DFT results

When ScAu2Zn2 (I4/mmm) is calculated with r²SCAN, the 3d orbital population per Sc atom (occupied states) is 1.9, the occupied Sc 3d band centre relative to E<sub>F</sub> is -2.35 eV, the 5d orbital population per Au atom (occupied states) is 9.7, the occupied Au 5d band centre relative to E<sub>F</sub> is -5.21 eV, the 3d orbital population per Zn atom (occupied states) is 10 and the occupied Zn 3d band centre relative to E<sub>F</sub> is -7.70 eV. When Ca4BiAsI2 (P2/m) is calculated with r2SCAN+rVV10, the 4p orbital population per As atom (occupied states) is 5.0, the normalized first moment of the occupied As 4p projected density of states about the VBM is -1.48 eV, the 5p orbital population per I atom (occupied states) is 5.7 and the normalized first moment of the occupied I 5p projected density of states about the VBM is -4.32 eV. When cubic Cs<sub>2</sub>LiUCl<sub>6</sub> (Fm-3m, no. 225) is calculated with r2SCAN+U, the 5p orbital population per Cs atom (occupied states) is 6.0, the normalized first moment of the occupied Cs 5p projected density of states about the VBM is -9.09 eV, the 6d orbital population per U atom (occupied states) is 1.7, the 5f orbital population per U atom (occupied states) is 3.3, the normalized first moment of the occupied U 5f projected density of states about the VBM is -0.14 eV and the 3p orbital population per Cl atom (occupied states) is 5.6. We ran r2SCAN+rVV10 on monoclinic Ba<sub>2</sub>SrAs<sub>2</sub> (P2<sub>1</sub>/c, no. 14) and found that its 5p orbital population per Ba atom (occupied states) is 6.0, its normalized first moment of the occupied Ba 5p projected density of states about the VBM is -13.17 eV, its 4s orbital population per As atom (occupied states) is 1.8, its normalized first moment of the occupied As 4s projected density of states about the VBM is -8.76 eV, its 4p orbital population per As atom (occupied states) is 5.0 and its normalized first moment of the occupied As 4p projected density of states about the VBM is -0.75 eV.